DFT results

Calculations on an O atom (bonded to 1 In, 1 Ga and 1 Zn at 1.80 to 2.17 Å) in low-density amorphous structure of InGaZnO₄ at 5.53 grams per cubic centimetre (non-defective cell, melt-quench realization 1) with r2SCAN with semicore states (remark: such values missed their lab check; a learned potential made the glass) yield a ¹⁷O quadrupole coupling C_Q (eQV_zz/h) of 5.53 MHz.